Simulation summary

At the LAK on r2SCAN geometries level, an In atom (bonded to 5 O; 2.51 Å from the defect) at interstitial H (charge -1; as a hydroxyl; nearest metals In at 2.5 Å, In at 2.6 Å, In at 2.6 Å, In at 2.8 Å and In at 2.9 Å) in amorphous oxide of In and Zn in the atomic ratio 5:1 (remark: such values missed their lab check, which had only other elements; a learned potential made the glass; it may ionize in a larger cell; metals trap two of the electrons, and in HSE06 such forms are almost never as stable as charge +1) shows a ¹¹⁵In nuclear quadrupole coupling constant (C_Q) of -254 MHz.